Calculated properties

- Hf₂BiP [P6₃/mmc, hexagonal]: r2SCAN states at the Fermi level 0.23 per eV per atom
- MgZrP [P4/nmm]: r2SCAN mean interband ε2 from 800 to 2500 nm 3.2
- KTiHF₆ [P1, triclinic]: r2SCAN mean Bader basin volume (K) 19.5 Å³, mean Bader basin volume (Ti) 6.7 Å³, mean Bader basin volume (H) 0.9 Å³, mean Bader basin volume (F) 16.0 Å³
- Ba₃Ag₄In₄ [Immm, orthorhombic]: r2SCAN bulk modulus 40 GPa
- ZnHfTeO6 [P-31c]: r2SCAN quadrupole coupling size (O) 6.73 MHz, highest NQR line (O) 1.92 MHz
- TiTaB [Cmcm]: r2SCAN mean interband ε2 from 800 to 2500 nm 27
- DyAuSn [P6₃mc, hexagonal]: r2SCAN unscreened plasma energy of free electrons 1.64 eV, least unscreened plasma energy over polarisations 1.09 eV, lowest plasmon 13.43 eV, sunlight absorbed by an opaque piece 49 %, daylight through a 10 nm film 14 %, width of hyperbolic range 0.00 eV
- Zr₆SnN [R3̄, rhombohedral]: r2SCAN electrons per atom (filled shells, N 2p) 4.1, band centre from the Fermi level (filled shells, N 2p) -5.10 eV
- ZrTaV₂Ge₂ [P4mm, tetragonal]: r2SCAN permittivity at 633 nm (ε1) 2.8, permittivity at 633 nm (ε2) 24
- TaRhTe₄ [Pmn2₁, orthorhombic]: r2SCAN+rVV10 mean Bader charge (Rh) -0.29 e, mean Bader charge (Ta) 1.40 e, mean Bader charge (Te) -0.28 e
- CuAu5In2 [Pbam]: r2SCAN electrons per atom (filled shells, In 5p) 2.4, band centre from the Fermi level (filled shells, In 5p) -4.30 eV
- BiNi2Te2 [P63/mmc]: r2SCAN+rVV10 shear modulus 25.3 GPa, Young's modulus 65.0 GPa, Poisson ratio 0.28, density 8.87 g/cm³, hydrostatic bulk modulus 42.7 GPa, universal anisotropy index 0.92
- Sc₅RhPd₄ [P4/mmm, tetragonal]: r2SCAN shear modulus 38.8 GPa, Young's modulus 106 GPa, Poisson ratio 0.36, density 7.11 g/cm³, hydrostatic bulk modulus 127 GPa, universal anisotropy index 0.43
- MnFe3Si4 [R3]: r2SCAN mean Bader charge (Mn) 0.23 e, mean Bader charge (Fe) -0.25 e, mean Bader charge (Si) 0.13 e
- Ag₅Mn₂F₁₂ [C2/m, monoclinic]: r2SCAN+U effective density of valence states at 300 K 1.2e+20 per cm³, distance to the next valence band of its spin 0.31 eV, distance to the valence top of the other spin 0.28 eV
- Mg₂Rh [I4/mmm, tetragonal]: r2SCAN volume 17 Å³ per atom
- CaAg₄Zn₂ [I4/mmm, tetragonal]: r2SCAN states at the Fermi level per eV per atom of its element (Ca 3d) 0.57, states at the Fermi level per eV per atom of its element (Ag 4d) 0.037, states at the Fermi level per eV per atom of its element (Zn 3d) 0.007
- TmCu₂Si₂ [I4/mmm, tetragonal]: r2SCAN mean interband ε2 from 800 to 2500 nm 22
- Rb₂NiSnF₆ [Fm3̄m, cubic]: HSE06 calculated band gap 4.5 eV
- TiMnB₃ [Cmcm, orthorhombic]: r2SCAN elastic constant (C11) 433 GPa, elastic constant (C12) 83.4 GPa, elastic constant (C13) 114 GPa, elastic constant (C22) 580 GPa, elastic constant (C23) 79.4 GPa, elastic constant (C33) 614 GPa
- hexagonal holmium manganite [P6₃cm, hexagonal]: r2SCAN+U field gradient Vzz (Mn) 0.94 ×10²¹ V/m², field gradient's asymmetry (Mn) 0.34, quadrupole coupling size (Mn) 7.53 MHz, highest NQR line (Mn) 2.21 MHz
- Li₄MgNi₃O₈ [P2/c, monoclinic]: HSE06 calculated band gap 1.8 eV
- C₈H₁₀N₁₆O₅ [C2/c, monoclinic]: r2SCAN + SOC r2SCAN gap with the coupling 2.30 eV
- Li₄Pa₃Se₈ [R3̄m, rhombohedral]: r2SCAN+rVV10 shifted to the HSE06 gap refractive index at 589 nm (across c) 2.67, refractive index at 589 nm (along c) 2.33